Simulation summary

orthorhombic LaScO3 (Pnma), -0.8% biaxial strain in the (001) plane by SevenNet-0 (machine-learned potential) → energy relative to the unstrained cell 1.330 meV/atom, mean in-plane stress, positive in tension -1.969 GPa
AlB4N3P2 (R3m), -3% biaxial strain in (0001), no Poisson relaxation by PET-OMAD-S (machine-learned potential) → energy relative to the unstrained cell 28.06 meV/atom, mean in-plane stress, positive in tension -17.59 GPa
Bi2CdSi (I-42d), under uniaxial strain of -1% in the [100] direction by LDA → energy relative to the unstrained cell 0.381 meV/atom, uniaxial stress, positive in tension -0.370 GPa
wurtzite MgSe (P63mc), +2% biaxial strain in the (0001) plane by r2SCAN → energy relative to the unstrained cell 5.349 meV/atom, mean in-plane stress, positive in tension 1.591 GPa